First-principles data

Q: What does r2SCAN give for Li6HfTi2N6 (P-3)?
A: The unsigned quadrupole coupling constant (QCC) of Hf is 478 MHz, the highest NQR transition frequency for Hf is 102 MHz, the EFG tensor eigenvalue Vzz for Ti is 2.07 ×10²¹ V/m², the η of the EFG at Ti is 0.00, the unsigned quadrupole coupling constant (QCC) of Ti is 12.4 MHz and the highest NQR transition frequency for Ti is 2.65 MHz.

Task: estimate the r2SCAN result for Cu2GeTe2S (Imm2).
Answer: unsigned quadrupole coupling constant (QCC) of S 22.0 MHz and highest NQR transition frequency for S 11.4 MHz

Task: estimate the r2SCAN result for SrCaCd2O4 (Cmmm).
Answer: unsigned quadrupole coupling constant (QCC) of Ca 0.761 MHz, highest NQR transition frequency for Ca 0.154 MHz, EFG tensor eigenvalue Vzz for Cd -1.80 ×10²¹ V/m² and η of the EFG at Cd 0.50

Task: estimate the r2SCAN result for Mg12In6Al (R-3).
Answer: unsigned quadrupole coupling constant (QCC) of Al 9.48 MHz and highest NQR transition frequency for Al 2.84 MHz

Q: What does r2SCAN+U give for double perovskite Sr2CoUO6?
A: The unsigned quadrupole coupling constant (QCC) of Co is 96.7 MHz and the highest NQR transition frequency for Co is 20.7 MHz.

Q: What does r2SCAN+rVV10 give for CuGaI2Br2 (P1)?
A: The unsigned quadrupole coupling constant (QCC) of Ga is 2.23 MHz and the highest NQR transition frequency for Ga is 1.17 MHz.

Task: estimate the r2SCAN result for EuAl2Ge (Pnma).
Answer: unsigned quadrupole coupling constant (QCC) of Ge 12.4 MHz and highest NQR transition frequency for Ge 2.03 MHz

Q: What does r2SCAN+U give for K2Co(SeO4)2·6H2O (P21/c)?
A: The unsigned quadrupole coupling constant (QCC) of Co is 104 MHz, the highest NQR transition frequency for Co is 21.0 MHz, the EFG tensor eigenvalue Vzz for Se is -1.74 ×10²¹ V/m² and the η of the EFG at Se is 0.58.

Q: What does r2SCAN give for Zr3IrAu2Al3 (P-62m)?
A: The unsigned quadrupole coupling constant (QCC) of Al is 4.70 MHz and the highest NQR transition frequency for Al is 1.40 MHz.

Task: estimate the r2SCAN result for CaBeTeO5 (C2/c).
Answer: unsigned quadrupole coupling constant (QCC) of Be 0.120 MHz, highest NQR transition frequency for Be 0.060 MHz, EFG tensor eigenvalue Vzz for Te 14.8 ×10²¹ V/m² and η of the EFG at Te 0.23

Task: estimate the r2SCAN+rVV10 result for Cs2NaYBr6 (P21/c).
Answer: unsigned quadrupole coupling constant (QCC) of Na 0.058 MHz, highest NQR transition frequency for Na 0.029 MHz, EFG tensor eigenvalue Vzz for Y 0.13 ×10²¹ V/m² and η of the EFG at Y 0.53

Q: What does r2SCAN+rVV10 give for K2ZrAs2S6 (P-3)?
A: The unsigned quadrupole coupling constant (QCC) of Zr is 3.05 MHz, the highest NQR transition frequency for Zr is 0.915 MHz, the EFG tensor eigenvalue Vzz for As is -17.7 ×10²¹ V/m², the η of the EFG at As is 0.00, the unsigned quadrupole coupling constant (QCC) of As is 133 MHz and the highest NQR transition frequency for As is 66.5 MHz.